First-principles data

## ScAl7N8 (Cm), Au on Al's site, an ordered alloy, on the 2a site with 4 N neighbours at a mean 1.91 Å
DD-RSH-CAM results
remark: the carriers may be the host's own; a charge may not be stable; a further charge may be stable
highest stable charge q: 4 e

## InAlP2 (P-4m2) with Si on 12.5% of the Al sites (1.4×10²¹ cm⁻³), ordered alloy, periodic array of neutral dopants, at the undoped r2SCAN lattice, no spin-orbit coupling
HSE06 on r2SCAN geometries results
remark: not checked against measurements
E_F relative to the CB edge (undoped host, rigid bands, equal number of added electrons): 0.415 eV
N(E_F) of the undoped host with rigid bands filled to the same electron concentration: 6.9e+21 per eV per cm³

## Si dangling bond with three N back-bonds plus an added S atom near the interface between Si3N4 and the polar faces of GaN, Si3N4/GaN interface #2 (N-polar, (000-1)), 1.0 Å on the amorphous Si3N4 side
r²SCAN results
remark: one site in one model; the site was built around H, so may be tight; a lower structure may be missing; the passivant also bonds to other atoms; its rebonding leaves an atom further out short of a bond; not checked against measurements
binding energy of S relative to a free S atom (positive if bound), charge state +1 before and after binding: 2.59 eV
energy gain upon attaching an isolated sulfur atom with the electron chemical potential at the VBM of GaN: 2.59 eV
sulfur binding energy referenced to the isolated atom (Fermi energy at the center of the GaN bandgap, positive if favorable): 2.59 eV

## α-cristobalite SiO2(101) with 4.9 single silanols per nm², C atom (in a molecule with no bond to the surface; bonded to H, 2 C and Ir; C-C 1.43 to 1.52 Å, C-Ir 2.12 Å; one of 4 alike) of intact adsorbed (1,5-cyclooctadiene)(ethylcyclopentadienyl)iridium, coverage 0.61 per nm²
PBEsol ΔSCF on r2SCAN+rVV10 geometries results
remark: its lab check passed, but had no case like this
binding energy E_b of the carbon 1s level with respect to the vacuum level of the surface without adsorbates (calibrated to one measured line): 289.60 eV

## diamond cubic silicon, cobalt interstitial defect (Co_i), charge 0, spin 1/2, about D3d symmetry, nucleus: Co with 6 Si at 2.33 Å, part of the defect and with the most spin
PBEsol on HSE06 geometries results
remark: transition-metal guests' couplings missed their lab check; not HSE06's ground state; another electronic state than HSE06's; not a gapped ground state in this method; the orbital term is left out, and may be large
isotropic hyperfine coupling constant of ⁵⁹Co: -70.7 MHz
b(⁵⁹Co) (defined by A_∥ = a + 2b): -17.4 MHz

## cubic GaAs (gallium(III) arsenide) (F-43m), Be_Ga at the Ga core of the Lomer edge dislocation, Burgers vector 1/2⟨110⟩, line along ⟨110⟩, glide plane (001), core structure: 5/7 ring, one defect per 16.0 Å of line
HSE06 on r2SCAN geometries results
remark: not checked against measurements; the crystal between the cell's cores is strongly sheared
ground-state charge of the core-segregated defect, Fermi level 47% of the gap above the valence band edge: -1 e
thermodynamically stable defect charge state in bulk, E_F at 47% of the band gap above the VBM: -1 e

## breaking of the Ge-O bond by aqueous F⁻ in germanium silicate modeled as the cluster GeF3-OSi(OH)3, 3 additional explicit water molecules, 1 M etchant, associative pathway, not the lowest path found
r2SCAN-D4/SMD//B3LYP-D4 results
remark: this method missed its lab check; rough, as a constrained structure stands in for a saddle
overall free-energy barrier ΔG‡ (25 °C, largest climb from the reactants or any earlier minimum): 37.9 kJ mol⁻¹

## aqueous-phase Hf–N bond scission by F⁻ in the model cluster HfF3-NHHf(OH)3 for the oxidised surface of hafnium nitride, 3 extra explicit H2O, [etchant] = 1 M, incoming ligand coordinates to the metal first
ωB97M-V/SMD//B3LYP-D4 results
remark: this method missed its lab check; includes the metal's uptake of water; the metal may hold too few waters; forms with a further bridge, which can be much lower, were left out
reactant complex (RC) electronic energy relative to infinitely separated reactants: -264.1 kJ mol⁻¹
electronic energy ΔE of the first TS (formation of the hafnium-fluorine bond) with the isolated reactants as zero: -244.8 kJ mol⁻¹
electronic energy of the pre-cleavage intermediate bearing a new non-water ligand on the metal, referenced to the free reactants: -326.2 kJ mol⁻¹
ΔE(TS2, Hf–N cleavage) relative to separated reactants: -243.4 kJ mol⁻¹
electronic energy of the exit-channel complex relative to the separated-reactant asymptote: -348.9 kJ mol⁻¹

## O-vacancy defect in an a-Ga-Zn-O film composition of Ga:Zn = 1:1 (atomic), N = 162 atoms, sample 4
HSE06 (relaxed in HSE06) results
remark: a learned potential made the glass; not checked against measurements; the RPA puts such levels lower in energy; corrected for the glass's own relaxation
(+2/0) charge transition level below the conduction band minimum, between the most stable site of each charge state: 0.15 eV

## amorphous indium zinc oxide with an atomic In:Zn ratio of 1:1, O atom (bonded to 2 In and 2 Zn; 3.97 Å from the defect) at an O vacancy holding two H (charge 0; as two H on metals; the missing O was bonded to 3 In; nearest metals In at 1.9 Å, In at 2.3 Å, In at 2.4 Å, Zn at 3.2 Å and Zn at 3.3 Å)
HSE06 on r2SCAN geometries results
remark: such values missed their lab check; a learned potential made the glass; includes a lasting rearrangement of the glass
¹⁷O quadrupole coupling C_Q (eQV_zz/h): 3.50 MHz

## protolytic elimination of HCl from Ta(CH3O)2Cl3 + CH3OH to form Ta(CH3O)3Cl2 in the gas phase
PW6B95-D3(BJ)//ωB97X-D3(BJ) results
remark: the same calculation in ωB97M-V missed its lab check on transition metals' reaction enthalpies
heat of reaction ΔH at 298 K: -4.1 kJ mol⁻¹

## hexagonal MoC (molybdenum monocarbide) (P-6m2), osmium diffusion by exchange with a vacancy, occupying the C lattice site, associated with a missing C atom
RPBE on r2SCAN geometries results
remark: not checked against measurements; the host rearranges differently round the pair and the lone vacancy
E_b(solute–vacancy), with E_b > 0 for attraction: 1.28 eV

## amorphous oxide with a metal composition of In:Ga:Zn = 10:1:1, Ga atom (neighbours O at 1.83, 1.84 and 1.85 Å; H at 1.68 Å; nearest metal In at 2.89 Å; 1.68 Å from the defect) at an O vacancy holding two H (charge +2; as one H on metal and a hydroxyl; the missing O was bonded to 2 In and 1 Ga; nearest metals Ga at 1.8 Å, In at 2.0 Å, In at 2.3 Å, In at 3.2 Å and In at 3.5 Å)
LAK ΔSCF on r2SCAN geometries results
remark: not checked against measurements; a learned potential made the glass; without the cell's charged background, about 0.2 eV higher per unit of positive charge
Ga 2p core-level shift (CLS) from the mean Ga binding energy in the pristine film: 0.54 eV

## α-AlF3(01-12) at the hexacoordinated surface site, ligand transfer F* + Al(C2H5)3 → C2H5* + AlF(C2H5)2, which hands C2H5 to a top Al atom (originally bonded to 6 F), 1.92 nm² supercell
RPBE//r2SCAN+rVV10 results
remark: not checked against measurements; the product has a lower form
E_rxn, isolated reactants to isolated products: 1.23 eV
E_des of the gaseous product: 0.67 eV

## tetragonal Al3Hf (I4/mmm), unsupported (112) film with a thickness of 0.94 nm, made, D022-type, 4 atomic planes
r²SCAN results
geometry-optimised interlayer separation (layers 1 and 2 from the top): 2.328 Å
geometry-optimised interlayer separation (layers 2 and 3 from the top): 2.362 Å
geometry-optimised interlayer separation (layers 3 and 4 from the top): 2.328 Å

## O-vacancy defect with NH added, near the a-HfO2/a-InGa3Zn2O8 heterointerface, 0.7 angstroms inside the InGa3Zn2O8 (amorphous) from interface 1
HISS results
remark: one site in one model; a nearby site is lower; a lower state of another sort isn't counted; a lower structure may be missing; the passivant doesn't stay bonded at the defect; the defect moves or rebonds away from this site; includes a wider rearrangement of the stack; not checked against measurements
ΔE of passivation exchanging atoms with molecular N2 and H2 (negative means exothermic), E_F = midgap of amorphous InGa3Zn2O8: -2.93 eV
energy change on passivating with NH3 and liberating H2 (negative if exothermic), E_F at mid-gap of amorphous InGa3Zn2O8: -1.70 eV